Computed values

Q: What does r2SCAN-D4//ωB97X-D3(BJ) give for gaseous RuH(CO) (name: carbonylhydridoruthenium) (remark: not checked against measurements; this method's vertical and adiabatic electronic energies are in an impossible order, so at least one is poor)?
A: The EA_v is 0.92 eV.